DFT results

compound; space group; case; functional; remark; result
gas-phase dissociative electron attachment e⁻ + BMe2(dmae) → BMe(dmae) + CH3⁻; -; dmae: 2-dimethylaminoethoxo; ωB97M-V//ωB97X-D3(BJ); not checked against measurements; thermodynamic threshold energy at 0 K 4.15 eV
Ru(0001) surface with a 1/4 ML p(2×2) oxygen adlayer in hcp hollow sites; -; "Si atom (in Cl3Si; bonded to 3 Cl, and to 2 Ru of the surface) of the adsorbed product of the step Si2Cl6 → SiCl3* + SiCl3* (SiCl3 = trichlorosilyl), surface coverage 0.99 nm⁻²"; r2SCAN+rVV10; the product may have lower forms; "shortest Si–Cl bond 2.05 Å; distance from Si to its farthest bonded Cl neighbor 2.14 Å; closest Si–Ru contact distance to the surface 2.29 Å; d_max(Si–Ru_surf) 2.95 Å; Δz above the uppermost heavy atom of the adsorbate-free surface 1.1 Å"
quartz (silicon(IV) oxide); P3221; Sn-Sn pair (Sn_Si–Sn_Si), charge -1, spin 1/2, about C1 symmetry, nucleus: Sn with 4 O at 1.94 to 2.03 Å, part of the defect, 2.03 Å from the atom with the most spin; HSE06; "a lower, rearranged state exists; the isotropic part lacks core polarization"; "smallest-magnitude ¹¹⁹Sn A-tensor principal component -4648 MHz; ¹¹⁹Sn hyperfine A-tensor eigenvalue with the second-largest absolute value -4698 MHz; largest-magnitude principal value of the ¹¹⁹Sn hyperfine tensor -5013 MHz"
a-Ga-Zn-O (cation ratio Ga:Zn = 1:5); -; "Ga atom (bonded to 4 O; 3.69 Å from the defect) at an O vacancy (charge 0; the missing O was bonded to 1 Ga and 3 Zn; nearest metals Ga at 1.6 Å, Zn at 1.7 Å, Zn at 2.6 Å, Zn at 2.8 Å and Ga at 3.2 Å)"; HSE06 on r2SCAN geometries; "such values missed their lab check; a learned potential made the glass"; ⁷¹Ga quadrupolar coupling constant C_Q -13.3 MHz